DFT-r2SCAN gives a (110)-oriented film of RuPtNi<sub>2</sub>Al<sub>2</sub> (ca. 8 Å thick) a vacuum work function of 4.91 eV.